First-principles data

| Crystal | Case | Theory | Remark | Minimum removal energy over the sites sampled, any ligands coming from the surface [eV] |
|---|---|---|---|---|
| F/H-terminated AlN(10-10) (F on every top Al, H on every top N) in which 4.3 N nm⁻² have each been exchanged for 3 F | removal of one surface atom as AlF3(g), 0.93 nm² slab cell | RPBE//r2SCAN+rVV10 | not checked against measurements; a rebuilt layer, which a real surface needn't reach; an upper bound | 1.79 |
| initially bare ZrN(100), after adsorbing 7.2 I per nm² | removal of one surface atom as ZrI4(g), 0.84 nm² cell | r2SCAN+rVV10 | not checked against measurements; an upper bound | 4.50 |